Computed values

Mg2ZnTe [Fm-3m] by r2SCAN+rVV10 => bandwidth of hyperbolic dispersion 0.00 eV, chroma in the L*a*b* color space 3, L* value 89, a* 3, b* component in CIE L*a*b* color space 0.00, lowest plasma energy ħω_p over all polarisations 4.73 eV
SrGa2 [P6/mmm] by r2SCAN => bandwidth of hyperbolic dispersion 0.00 eV, chroma in the L*a*b* color space 17, L* value 72, a* 13, b* component in CIE L*a*b* color space 11, lowest plasma energy ħω_p over all polarisations 2.72 eV
K2Mg8Cd9 [R-3m] by r2SCAN => bandwidth of hyperbolic dispersion 0.00 eV, chroma in the L*a*b* color space 1, L* value 91, a* 0.00, b* component in CIE L*a*b* color space 1, lowest plasma energy ħω_p over all polarisations 4.24 eV
Li2PdSn [Fm-3m] by r2SCAN => bandwidth of hyperbolic dispersion 0.00 eV, chroma in the L*a*b* color space 8, L* value 76, a* 5, b* component in CIE L*a*b* color space -6, lowest plasma energy ħω_p over all polarisations 7.62 eV